Computed values

When the (10-12) surface of Pt2TiO6 in P-31m is calculated with r2SCAN+U (remark: may be polar), the specific surface energy is 1.33 J/m2.
When a (0001) slab of rhombohedral Mg5SiAs2 in R-3m is calculated with r2SCAN meta-GGA, the specific surface energy is 0.53 J/m2.
When the (100) surface of NaAl4W3Re4O27 in Pmc21 is calculated with r2SCAN meta-GGA, the specific surface energy is 1.01 J/m2.
We ran r2SCAN meta-GGA on a (3 1 -3) slab of monoclinic Ta2W3Si10 in C2/m and found that its specific surface energy is 2.35 J/m2.
When the (110) surface of Cs2MgCdBr6 in Fm-3m is calculated with r2SCAN+rVV10, the specific surface energy is 0.36 J/m2.
When the (311) surface of Rb2HgGe in Cmcm is calculated with r2SCAN meta-GGA (remark: perhaps lowered by a distortion), the specific surface energy is 0.35 J/m2.
We ran r2SCAN meta-GGA on a (1 1 1) slab of cubic ScMgRhSn in F-43m (remark: may be polar) and found that its specific surface energy is 1.06 J/m2.
When the (201) surface of Fe7Ga4Al20 in Pm-3 (no spin) is calculated with r2SCAN meta-GGA (remark: may be polar), the specific surface energy is 1.72 J/m2.
When a (1 1 0) slab of orthorhombic TiW3 in Immm is calculated with r2SCAN meta-GGA, the specific surface energy is 3.42 J/m2.
We ran r2SCAN+rVV10 on a (11-20) slab of hexagonal TiNiSb in P6_3mc (ISPIN = 1) and found that its specific surface energy is 1.59 J/m2.
We ran r2SCAN+rVV10 on the (100) surface of ZnSiSe3 in I-42d and found that its specific surface energy is 0.66 J/m2.
We ran r2SCAN meta-GGA on a (0 2 1) slab of monoclinic ordered PbZr0.75Ti0.25O3 in Pm and found that its specific surface energy is 0.99 J/m2.
We ran r2SCAN meta-GGA on the (103) surface of Ga4Si3O12 in I-42d and found that its specific surface energy is 1.17 J/m2.
We ran r2SCAN meta-GGA on a (1 0 0) slab of tetragonal NaCoPtO4 in P4_122 (ISPIN = 1) (remark: may be polar) and found that its specific surface energy is 1.89 J/m2.
We ran r2SCAN meta-GGA on a (1 0 -1) slab of monoclinic ordered In0.1Ga0.4Al0.5Sb0.8As0.2 in P2 (remark: perhaps lowered by a distortion) and found that its specific surface energy is 0.80 J/m2.
We ran r2SCAN+rVV10 on a (0 2 1) slab of orthorhombic KAlO2 and found that its specific surface energy is 1.47 J/m2.
We ran r2SCAN+rVV10 on a (0 0 1) slab of monoclinic PbAs2Te4 in C2/m and found that its specific surface energy is 0.23 J/m2.
When the (001) surface of C54 TiSi2 in Fddd is calculated with r2SCAN meta-GGA, the specific surface energy is 2.00 J/m2.
We ran r2SCAN meta-GGA on a (2 0 1) slab of monoclinic SrSnTe2 in C2/m and found that its specific surface energy is 0.30 J/m2.
When a (1 1 0) slab of tetragonal NaHgAsS4 in I-4 is calculated with r2SCAN+rVV10 (remark: perhaps lowered by a distortion), the specific surface energy is 0.44 J/m2.
When a (10-14) slab of rhombohedral ScInTeSe in R3m is calculated with r2SCAN meta-GGA, the specific surface energy is 0.26 J/m2.
When a (1 1 1) slab of tetragonal Si2BP in I-42d is calculated with r2SCAN meta-GGA (remark: may be polar), the specific surface energy is 1.86 J/m2.
When the (110) surface of Cs3KNa2Y2(O2)F10 in Immm is calculated with r2SCAN+rVV10, the specific surface energy is 0.44 J/m2.
When a (1 0 -1) slab of monoclinic Ca2Mo2C3 in C2/m is calculated with GGA-PBEsol, the specific surface energy is 1.52 J/m2.
We ran r2SCAN meta-GGA on a (0 0 1) slab of orthorhombic Zr6ReOs2 in Cmcm and found that its specific surface energy is 1.91 J/m2.
We ran r2SCAN+rVV10 on the (130) surface of MgBe4S5 in I-4 and found that its specific surface energy is 0.91 J/m2.
We ran r2SCAN meta-GGA on the (001) surface of NaCdAs in Pbca and found that its specific surface energy is 0.41 J/m2.
We ran r2SCAN meta-GGA on a (4 0 -1) slab of monoclinic La4Ir2Sn3Ge2 in C2/m and found that its specific surface energy is 0.83 J/m2.
When a (10-10) slab of hexagonal SrIn2As2 in P6_3/mmc is calculated with r2SCAN meta-GGA, the specific surface energy is 0.64 J/m2.
We ran r2SCAN+rVV10 on a (1 2 0) slab of monoclinic ordered SnTe0.5Se0.5 in P2_1 and found that its specific surface energy is 0.41 J/m2.
We ran r2SCAN meta-GGA on a (1 1 0) slab of monoclinic Sr2Bi2CuTi3O12 in C2 and found that its specific surface energy is 0.94 J/m2.
We ran r2SCAN meta-GGA on the (331) surface of Nb12SnGe3 in Fm-3 and found that its specific surface energy is 2.07 J/m2.